Computed values

DFT (LDA) predicts that titanium nitride has an electronic density of states near the Fermi level (within about 0.2 eV) of 0.406 states/eV per atom and an average band velocity magnitude at E$_F$ of 7.254 10⁵ m/s. DFT-PBE gives Al$_6$Si in C2/m (remark: doubtful: the k-mesh, or the interpolation on it, may be too coarse) an electronic density of states near the Fermi level (within about 0.2 eV) of 0.389 states/eV per atom. DFT-PBEsol gives B$_2$In$_2$P$_3$Sb in Fmm2 an electronic density of states near the Fermi level (within about 0.2 eV) of 0.400 states/eV per atom. DFT (LDA) predicts that an isolated sheet of NbS$_2$Se$_2$W (-0.75% biaxial strain in its plane) has an electronic density of states near the Fermi level (within about 0.2 eV) of 0.532 states/eV per atom.